{"formula": "tetragonal ordered AlP0.5Sb0.5", "sg": "I-42d", "xc": "r²SCAN", "volume [Å³ per atom]": 24.6}
{"formula": "cubic ZrBi", "sg": "P213", "case": "(001) slab, d_slab = 8.6 Å", "xc": "HSE", "theoretical E_g [eV]": 0.00}
{"formula": "NbW2ReSe8", "sg": "Imm2", "case": "neutral W-on-Se antisite (site 1 of 4), 24-atom cell, from the pure elements", "xc": "HSE", "remark": "doubtful: it includes the strain energy of another functional's geometry", "defect formation enthalpy ΔH_f [eV]": 6.55}
{"formula": "Hf4S7Se", "sg": "Cm", "case": "sheet, 2 layers", "xc": "r2SCAN+rVV10", "remark": "doubtful", "electron effective mass m* [mₑ]": 0.45}